Within DFT-r2SCAN, monoclinic Na2Al2Si3O10·3H2O [Cc] is found to have an incompressibility of 50 GPa.
tetragonal SrCu4Al2 [I4/mcm] was studied in DFT-r2SCAN, where its incompressibility equals 93 GPa.
monoclinic BaMgNi [P21/m] was studied in r2SCAN+rVV10, where its incompressibility equals 18 GPa.
Ni6GaTe2 [I4mm] was studied in DFT-r2SCAN, where its incompressibility equals 124 GPa.
NaReO4 [I41/a] was studied in r2SCAN+rVV10, where its incompressibility equals 38 GPa.
Within DFT-r2SCAN, Ca3V2O7 [Cmc21] is found to have an incompressibility of 164 GPa.
orthorhombic La3PtSn [Pnma] was studied in DFT-r2SCAN, where its incompressibility equals 50 GPa.
Within DFT-r2SCAN, rhombohedral Hf4ZnN2 [R-3m] is found to have an incompressibility of 169 GPa.
orthorhombic Ti2TcSi6 [C222] was studied in DFT-r2SCAN, where its incompressibility equals 175 GPa.
Within DFT-r2SCAN, orthorhombic LaCoGe2 [Cmcm] is found to have an incompressibility of 93 GPa.
Within DFT-r2SCAN, ZrNb7 [R-3m] is found to have an incompressibility of 158 GPa.
Within r2SCAN+rVV10, tetragonal Mg24Zn7MoTe32 [P-42m] is found to have an incompressibility of 41 GPa.
Within DFT-r2SCAN, hexagonal Mg5Au2 [P63/mmc] is found to have an incompressibility of 64 GPa.
monoclinic Hf2ZrO [Cc] was studied in r2SCAN+rVV10, where its incompressibility equals 155 GPa.
Within r2SCAN+rVV10, CuSn2Sb3 [I-4m2] is found to have an incompressibility of 51 GPa.
Within DFT-r2SCAN, Ho2Al3 [Fdd2] is found to have an incompressibility of 77 GPa.